DFT results

SrHfCO (R3m, rhombohedral), -1.6% biaxial strain in the (0001) plane by PBE => calculated bandgap 0.8 eV
In3GaN4 (P3m1) by HSE06 => calculated Eg^dir 0.848 eV
Mn₃ZnTe₄ (P4̄3m, cubic), on the lattice of ZnCd3Te4 by PBEsol => calculated bandgap 0.0 eV
ordered Zr₀.₅Ti₀.₅Si (Pmn2₁, orthorhombic), -1.2% biaxial strain in the (001) plane by PBE => DOS within ~0.2 eV of EF 0.300 states/eV per atom, energy relative to the unstrained structure 5.279 meV atom⁻¹, average in-plane normal stress (+ tensile, − compressive) -3.922 GPa